Calculated properties

Task: estimate the PBEsol result for Nb3Ru5B2 (P4/mbm) (r2SCAN structure).
Answer: resistivity–mean free path product for transport along a, constant-λ approximation 82.5 ×10⁻¹⁶ Ω m², c-axis ρ₀λ figure of merit in the constant-mean-free-path approximation 13.6 ×10⁻¹⁶ Ω m² and product of bulk resistivity and electron mean free path ρ0λ (constant λ, conductivity averaged over directions) 30.7 ×10⁻¹⁶ Ω m²